Computed values

According to HSE12s, a Sr atom occupying a La lattice site (Sr_La) (3-fold site) in La5Pt2Sn (Fmmm, no. 69) (1 out of 20) has an electronic density of states near the Fermi level (within about 0.4 eV) of 0.808 states/eV per atom.
At the DFT (PBEsol) level, a Cu atom occupying a Mg lattice site (Cu_Mg) in Sr2MgSO6 (Fm-3m, no. 225) (1 out of 4) (remark: doubtful: the moment doesn't fit the electron count, so bands are partly filled on this k-mesh) shows a net μ_spin per cell of 0.763 Bohr magnetons and a maximum site-projected spin moment of 0.439 Bohr magnetons.
At the DFT (PBEsol) level, the Mo3Ge2Si4(101) surface (I4/mmm, no. 139) (t_film = 9.6 Å) shows an electronic density of states near the Fermi level (within about 0.2 eV) of 0.439 states/eV per atom.
At the DFT (PBEsol) level, Sc4SnBiN2 (P-6m2, no. 187) shows a c33 of 207.5 GPa, a c44 of 60.61 GPa, a Poisson's ratio (Hill) of 0.250, a polycrystalline longitudinal sound velocity of 5.539 km s⁻¹, a transverse acoustic velocity vT in polycrystalline form of 3.199 km s⁻¹ and a Debye temperature from elastic wave velocities of 412.0 K.
According to TM, the PtAuAg2(11-20) surface (R-3m, no. 166) (t_film = 8.4 Å) has a workfunction of 4.51 eV.
At the r2SCAN meta-GGA level, the Pd2AuTe6(10-10) surface (P-31m, no. 162) (t_film = 12.3 Å) shows a surface energy γ of 0.64 J m⁻².
According to PET-OMat-S+D3(BJ) (machine-learned potential), TeAsCl (P6_3mc, no. 186) has a c44 of 13.61 GPa and a Poisson's ratio (Hill) of 0.241.
At the HSE06 hybrid DFT level, the (11-20) surface of SrHSBr (P63mc) (11.7 Å film) shows an E_vac − E_CBM of 1.78 eV.
At the rVV10 level, a sheet of HfZrS2Te2 (C2/m) (1 layer) shows a cleavage energy of 0.37 J m⁻².
At the DFT (PBEsol) level, a neutral Si vacancy (V_Si) (12-fold site) in TiCo6Si5 (P2/m, no. 10) (48 atoms per supercell, pure elements as reference) shows a formation energy E_f of 1.09 eV.
According to DFT (PBEsol), Mg4Ag4Zn7Ga (Immm, no. 71) (pair arrangement: intermediate) has an electronic density of states near the Fermi level (within about 0.4 eV) of 0.287 states/eV per atom.
According to HISS, a sheet of ZrVSe4 (P2/m) (1 layer) has a workfunction of 6.69 eV.
At the BEEF-vdW level, B substituting for C (site 2 of 3) in Nb8C3N5 (Amm2) (1 in 6) (remark: doubtful: it includes the strain energy of another functional's geometry) shows a substitution energy of 1.25 eV.
At the r2SCAN meta-GGA level, a neutral Rh vacancy (V_Rh) in RhAu2Bi4 (C2/m, no. 12) (28 atoms per supercell, pure elements as reference) shows a formation energy E_f of 0.51 eV.
At the r2SCAN meta-GGA level, Au substituting for Pt (site 1 of 2) in Ti6Pt7Al16 (Fm-3m) (1 in 7) shows a unit cell dimension a of 12.19 Å, an average of the 8 shortest interatomic distances from the doping site of 2.575 Å and a per-atom volume change ΔV/V0 of 0.782 %.
According to r2SCAN+D3(BJ)-ATM, the VNbO4(001) surface (I4_1/a, no. 88) (t_film = 12.6 Å) has a net magnetization of 0.33 Bohr magnetons per atom.
According to DFT (PBEsol), the Co3Si(111) surface (Pm-3m, no. 221) (t_film = 11.9 Å) has an electronic density of states near the Fermi level (within about 0.2 eV) of 1.398 states/eV per atom, a spin polarization near EF of -16.71 % and a maximum site-projected spin moment of 1.190 Bohr magnetons.
At the r2SCAN+D3(BJ) level, a 2D form of Nb2Mo2O11 (R-3m, no. 166) (number of layers: 2) shows a cleavage energy of 0.52 J m⁻².
At the BLYP level, a Sc atom occupying a Hf lattice site (Sc_Hf) in Hf3Zr3CoSb2 (P-62m, no. 189) (doped with 16.7% scandium) shows an electronic density of states near the Fermi level (within about 0.4 eV) of 0.915 states/eV per atom.
According to DFT (PBEsol), the (100) surface of CoSi (Pnma) (5.3 Å film) has a surface energy γ of 3.08 J m⁻².
According to HSE06 hybrid DFT, Au2Ag7Ga2 (C2/m, no. 12) has an electronic density of states near the Fermi level (within about 0.4 eV) of 0.234 states/eV per atom.
At the HSE03 level, Sr2Ga2Al (C2/m, no. 12) shows an electronic density of states near the Fermi level (within about 0.4 eV) of 0.432 states/eV per atom.
At the DD-RSH-CAM level, CN (Pnnm, no. 58) shows a calculated largest energy gap near the Fermi level of 6.135 eV and a calculated HOMO-LUMO gap of 6.135 eV.
According to PET-MAD-S 1.6 (machine-learned potential), the TaNb2Mo5(100) surface (I4/mmm, no. 139) (t_film = 9.0 Å) has a surface energy γ of 2.80 J m⁻².
At the DFT (PBEsol) level, the Y5Pd4In(101) surface (P4/mmm, no. 123) (t_film = 10.3 Å) (remark: doubtful: the cells may differ in a second way, such as a distortion that only some of them made, so their differences needn't come from the stated change) shows a surface energy γ of 1.50 J m⁻².
According to EAM (force field), the ZrAg4(001) surface (Immm, no. 71) (t_film = 21.8 Å) has a surface energy γ of 0.91 J m⁻².
According to rVV10, a slab model of the (0001) surface of dicobalt triselenide (Co2Se3) (~10 Å thick, outermost Co replaced by Fe) (remark: doubtful: a label or description may not fit the structure that was computed) has a maximum site-projected spin moment of 1.031 Bohr magnetons.
At the SevenNet-0 (machine-learned potential) level, a neutral In-on-Al antisite defect (In_Al) (site 2 of 4) in In2Al2N3P (Pm, no. 6) (32 atoms per supercell, pure elements as reference) shows a formation energy E_f of 2.86 eV.
According to vdW-DF2, the CoPd2(001) surface (C2/m, no. 12) (t_film = 17.8 Å) (remark: doubtful: it includes the strain energy of another functional's geometry) has a surface energy γ of 0.82 J m⁻².
According to HISS, the In5GaP6(100) surface (C2, no. 5) (t_film = 6.2 Å) (remark: doubtful: it includes the strain energy of another functional's geometry) has a surface energy γ of 0.84 J m⁻².
At the r2SCAN meta-GGA level, ordered Ba0.2Ca0.8Te (C2/m, no. 12) (remark: doubtful) shows a CBM effective mass of 0.38 mₑ.
According to HSE12, the (001) surface of BaSn2O3 (Imma) (10.3 Å film) has an E_vac − E_CBM of 2.85 eV.